r²SCAN predicts that MnFeHfN<sub>3</sub> in #8 has a density of 7.77 g/cm3, a decomposition energy ΔE<sub>d</sub> (compound minus competing phases) of 30 meV/atom and a cohesive energy of 5.70 eV/atom. r2SCAN+rVV10 gives B12Se6S12 in R-3 a density of 2.91 g/cm3, a decomposition energy ΔE<sub>d</sub> (compound minus competing phases) of 239 meV/atom, a cohesive energy of 4.44 eV/atom and a DOS at E<sub>F</sub> of 0.25 per eV per atom.